Simulation summary

crystal & method & breaking C-H bond distance at the TS [angstrom] & absolute value of the transition-state imaginary frequency, frozen slab [cm-1] & net Bader charge on the adsorbate in the activated complex [e] & ZPVE correction to the forward barrier height [eV] \\
\hline
the reaction CH3CH(CH3)CH(CH3)CH3* → CH3CH(CH3)C(CH3)CH3* + H* on Ru(0001) & rev-vdW-DF2 & 1.62 & 860 & -0.14 & -0.17 \\